We ran HSE06 on N on Si's site with added H near the interface of Si3N4 on Si(001) (4.3 Å into the Si from interface 1) (remark: one site in one model; the passivant doesn't stay bonded at the defect; not checked against measurements) and found that its binding energy (positive if bound) relative to interstitial H 8.5 Å into the Si (Fermi level at mid-gap of Si) is 1.46 eV and its binding energy (positive if bound) relative to interstitial H 8.5 Å into the Si (Fermi level at the CBM of Si) is 1.82 eV.